{"compound": "CaSb2SnO6", "space_group": "R3", "method": "HSEsol", "theoretical band gap Eg [eV]": 4.28}
{"compound": "Mn2ReFeB4", "space_group": "Pm", "method": "BEEF-vdW", "theoretical band gap Eg [eV]": 0.00}
{"compound": "LaLuSe3", "space_group": "Pnma", "method": "DD-RSH-CAM", "theoretical band gap Eg [eV]": 3.06}
{"compound": "Sr2LuAgF8", "space_group": "I4/mmm", "method": "LDA", "theoretical band gap Eg [eV]": 2.94}
{"compound": "PbBrI", "space_group": "R-3m", "method": "HSE12s", "theoretical band gap Eg [eV]": 2.74}
{"compound": "La3RuSb", "space_group": "Pm-3m", "method": "optB88-vdW", "theoretical band gap Eg [eV]": 0.00}
{"compound": "GaAl2As3", "space_group": "Imm2", "system": "at 2 GPa", "method": "PBEsol", "theoretical band gap Eg [eV]": 1.30}
{"compound": "LaRh2PdB", "space_group": "P4/mmm", "method": "HSE12", "theoretical band gap Eg [eV]": 0.00}
{"compound": "SnO", "space_group": "Pca2_1", "method": "TASK", "theoretical band gap Eg [eV]": 2.69, "experimental value": "SnO (P4/nmm): band gap 0.7 eV"}
{"compound": "Y2VFeO2Se4", "space_group": "C2/m", "method": "HISS", "remark": "doubtful: the cell isn't fully relaxed", "theoretical band gap Eg [eV]": 0.00}
{"compound": "NbCo4Al", "space_group": "F-43m", "system": "-1.5% uniaxial strain along [001]", "method": "LDA", "theoretical band gap Eg [eV]": 0.00}
{"compound": "LaAuSO2", "space_group": "P2_1", "system": "-1.2% biaxial strain in the (001) plane", "method": "evGW0@r²SCAN", "theoretical band gap Eg [eV]": 3.09}
{"compound": "CsAuZnTe2", "space_group": "Cmme", "method": "DD-r²SCANH", "theoretical band gap Eg [eV]": 2.62}
{"compound": "Lu2AgSn", "space_group": "Fm-3m", "method": "HSEsol", "theoretical band gap Eg [eV]": 0.00}
{"compound": "MnPd7", "space_group": "Fm-3m", "system": "on the lattice of MnFe7", "method": "PBEsol+DMFT", "theoretical band gap Eg [eV]": 0.00}
{"compound": "ZnTe", "space_group": "C2/m", "method": "rVV10", "theoretical band gap Eg [eV]": 0.44, "experimental value": "ZnTe (cubic, F-43m): band gap 2.25 eV (300 K)"}